Computed values

According to rev-vdW-DF2, the band of the Si-O stretch of OH bonded to Si (mixed with the motion of the slab's own bonds; bend of OH bonded to Si; the higher in wavenumber of 2 such; 3 modes per cell) at the reacting site before the step O-SiMe3* + [AlMe2(OiPr)]2 → O-Al2Me3(OiPr)2* + SiMe4 (earlier: SiMe3(NMe2) binds at O-H and loses NMe2 as HNMe2) on low-cristobalite SiO2(101) (single-silanol coverage: 4.9 nm⁻²) (1.6 nm² cell) (remark: such values missed their lab check in r2SCAN+rVV10) has a harmonic wavenumber (intensity-weighted mean) of 940 cm-1.

According to r²SCAN, a S antisite on the Zn site in sphalerite (zinc monosulfide) (charge +2, Cs symmetry, further mode above the host's phonon bands: the 2nd highest of 7 calculated, largest on an S with 3 Zn and 1 S as neighbours) (remark: the structure may be metastable in r2SCAN; the ground state's spin is unsure; the defect has a further local mode, which wasn't calculated) has a harmonic wavenumber of 384 cm-1.

According to r2SCAN+rVV10, a gain peak (mostly the C-C stretch of CH bonded to two C and Mo) in the infrared difference spectrum (after less before, reacting groups only, field normal to the surface, 20 cm-1 line width) of the step C5H5* → C5H4* + H* (earlier: Cp is adsorbed alone) on adsorbate-free Mo(110) (1.1 nm² cell) (remark: such values missed their lab check in r2SCAN+rVV10; the product may have lower forms) has a harmonic wavenumber of 1091 cm-1.

According to GGA-PBEsol, the band of the antisymmetric Al-N stretch of NH bonded to three Al (9 modes per cell) on (NH2 + H)/AlN(10-10) at full coverage (one NH2 atop each surface Al, one H atop each surface N) (0.9 nm² cell) has a harmonic wavenumber (intensity-weighted mean) of 645 cm-1.

According to r2SCAN+rVV10, the band of the bend of OH bonded to two Hf (the highest in wavenumber of 5 such; one mode per cell) at the reacting site before the step O-H* + MoO2Cl2 → O-MoO2Cl* + HCl on amorphous HfO2 with 6.7 OH per nm² (1.2 nm² cell) (remark: such values missed their lab check in r2SCAN+rVV10; one small patch, and a learned potential made the glass) has a harmonic wavenumber of 929 cm-1 and a harmonic wavenumber with D in place of H of 691 cm-1.

At the PBEsol at r2SCAN's lattice level, a H interstitial defect next to an O-site vacancy in cubic scandium sesquioxide [Ia-3, cubic] (charge +1, C1 symmetry, local vibrational mode: the highest of 3) (remark: the H fills the vacancy) shows a harmonic wavenumber of 1097 cm-1.

According to r2SCAN+rVV10, the band of the bend of CH bonded to two C and Ir (mixed with the C-C stretch of CH bonded to two C and Ir; the 5th highest in wavenumber of 6 such; 4 modes per cell) at the reacting site after the step RuCp2 → Ru(C5H5)* + C5H5* on Ir(111), with a quarter layer of O in fcc hollows (2×2) (1.0 nm² cell) (remark: such values missed their lab check in r2SCAN+rVV10; the product may have lower forms) has a harmonic wavenumber (intensity-weighted mean) of 953 cm-1 and a harmonic wavenumber with D in place of H of 755 cm-1.

At the GGA-PBEsol level, the band of the O-H stretch of OH bonded to Hf and two Zr (one mode per cell) at the reacting site after the step O-H* + HfCl4 → O-HfCl3* + HCl on hydroxylated m-ZrO2(001) (7.5 μ-OH per nm²) (1.1 nm² cell) (remark: such values missed their lab check in r2SCAN+rVV10; the product may have lower forms) shows a harmonic wavenumber of 3601 cm-1.